Simulation summary

Within HSE06, interstitial H near the interface of amorphous La2O3 on amorphous SiO2 (4.2 Å into the amorphous SiO2 from interface 1, bonded to 1 O at charge +1, bonded to 1 Si at charge -1) (remark: one site in one model; not converged with the cell's size; its depth differs with its charge; this method missed its lab check) is found to have an effective Hubbard correlation energy U of the defect at charge 0 of -2.40 eV.
Within HISS, V_Si near the SiO2/4H-SiC(1-100) interface (5.6 Å into the 4H-SiC from interface 2, at a site bonded to 4 C) (remark: one site in one model; the same calculation in HSE06 missed its lab check) is found to have an effective Hubbard correlation energy U of the defect at charge -2 of 0.36 eV and an effective Hubbard correlation energy U of the defect at charge -3 of 0.55 eV.